Simulation summary

1. cubic BN, P_{N} center, charge-neutral: r2SCAN phosphorus–boron distance for the 4 closest boron neighbors 1.77 Å, stretching force constant between phosphorus and each of its 4 nearest boron atoms 24.7 eV/Å²